Calculated properties

monoclinic hafnium(IV) oxide, Ti-F pair (Ti_Hf–F_O), charge -1, spin 1, on the O site with 3 Hf at a mean 2.08 Å, about C1 symmetry, nucleus: Hf with 7 O at 2.07 to 2.27 Å, 3.31 Å from the atom with the most spin; r2SCAN on HSE06 geometries (remark: hardly checked against measurements for such a metal; the isotropic part lacks core polarization); Hf-177 isotropic HFCC 2.37 MHz; ¹⁷⁷Hf dipolar HFC A_dip (A∥ = A_iso + 2A_dip) -0.07 MHz